Computed values

According to HSE06+D3(BJ), rhombohedral SrCdAsI [R-3m, rhombohedral] (under biaxial strain of +2% in the (0001) plane, other dimensions fixed) has a frequency of the lowest Γ-point optical mode (negative values denote imaginary frequencies) of 30.45 1/cm.

According to HSE06, tetragonal HfPd$_2$Ag [I4/mmm, tetragonal] (using the HfPd$_2$Cu cell parameters) has a calculated band gap E$_g$ of 0.00 eV.

According to PET-OMAD-S (machine-learned potential), tetragonal In$_2$Ga$_2$BAs$_5$ [I-4m2, tetragonal] has a frequency of the lowest Γ-point optical mode (negative values denote imaginary frequencies) of 44.80 1/cm.

According to r2SCAN, rhombohedral ZnIn$_2$SnO$_6$ [R3, rhombohedral] (remark: without LO-TO splitting) has a highest-frequency Γ mode without LO–TO splitting of 635 1/cm.

At the DSH level, monoclinic CsRb$_3$Br$_8$ [Cm, monoclinic] shows a calculated E$_g$^dir of 3.594 eV.

According to r2SCAN, trigonal In$_2$Au$_2$Ag [P-3m1, trigonal] has a ΔH$_f$ of -0.22 eV/atom.

According to PBEsol, orthorhombic Be$_2$Zn$_2$S$_3$Te [Amm2, orthorhombic] (at p = 4 GPa) has a static k value of 8.9.

According to HSE06+D3(BJ), triclinic HfZrSn$_2$Se$_8$ [P-1, triclinic] has a near-Fermi-level density of states (DOS, window half-width ≈ 0.4 eV) of 0.090 states/eV per atom and an E$_{mix}$ (ref. ZrSnSe$_4$ and HfSnSe$_4$, both C2/m) of 0.208 meV/atom.